{"compound": "tetragonal CuO", "space_group": "P4_2/mmc, No. 131", "method": "DFT-r2SCAN", "heat of formation [eV per atom]": -0.76, "observed": "CuO (C2/c): formation enthalpy -0.814 eV/atom (298 K)"}
{"compound": "triclinic SrTaSO7", "space_group": "P1, No. 1", "method": "DFT-r2SCAN", "theoretical bandgap energy [eV]": 1.25}
{"compound": "(10-12)-oriented C14 HfFe2 surface", "method": "DFT-r2SCAN", "E_vac − EF [eV]": 3.63}
{"compound": "Mg4HfN4", "space_group": "Pnnm", "method": "DFT-r2SCAN", "heat of formation [eV per atom]": -1.19}
{"compound": "Al2O3", "space_group": "Pna21", "method": "DFT-r2SCAN", "density [g/cm3]": 3.77, "energy relative to the most stable decomposition products [meV/atom]": 25, "cohesive energy per atom [eV per atom]": 6.42, "observed": "density 3.72 g/cm³ (κ); Al2O3 (phase not stated): cohesive energy 6.389 eV per atom (atomization enthalpy at 298 K, thermochemical cycle)"}
{"compound": "tetragonal Sc2WOs4IrB2", "space_group": "P4/mbm, No. 127", "method": "DFT-r2SCAN", "volume [Å³/atom]": 13.6}
{"compound": "orthorhombic Si2CO2", "space_group": "Pnma, No. 62", "method": "r²SCAN+rVV10", "total magnetic moment per atom [μ_B/atom]": 0.00}
{"compound": "orthorhombic RbK2LiGe3Si", "space_group": "Pnma, No. 62", "method": "DFT-HSE06", "theoretical minimum direct band gap [eV]": 2.08, "theoretical E_gap with SO coupling [eV]": 1.91}
{"compound": "tetragonal Cu4AuPO4", "space_group": "P4/nmm, No. 129", "method": "r²SCAN+rVV10", "volume [Å³/atom]": 13.8}
{"compound": "triclinic Bi3WO7", "space_group": "P1, No. 1", "method": "r²SCAN+U", "remark": "the magnetic order is undecided", "maximum local magnetic moment [μB]": 0.41, "μ_0M_s [T]": 0.07, "magnetic energy difference ΔE = E_other − EFM (lowest-energy other order) [meV per magnetic atom]": 0.0}
{"compound": "cubic CaCu3Al2Os2O12", "space_group": "Pn-3, No. 201", "system": "nonmagnetic calculation", "method": "r²SCAN+U", "heat of formation [eV per atom]": -1.82}
{"compound": "orthorhombic Mo5N4", "space_group": "Pmn2_1, No. 31", "system": "nonmagnetic calculation", "method": "DFT-r2SCAN", "heat of formation [eV per atom]": -0.46}